RPBE//rev-vdW-DF2 predicts that RhCl(PF3)2 on the (211) surface of rhodium precovered with 7.9 oxygen atoms per nm² (periodic surface cell of 1.78 square nanometres) (remark: the same calculation in rev-vdW-DF2 missed its lab check on clean surfaces; the surface itself rearranges; the layer rearranges into a higher form than its reference, and a lower one may exist; it may split as it lands; a bond is so stretched that an adsorbate may be little more than its pieces; an adsorbed state may be short-lived) has a ΔΔE_ads vs. clean surface (positive = weaker binding) of 1.63 eV.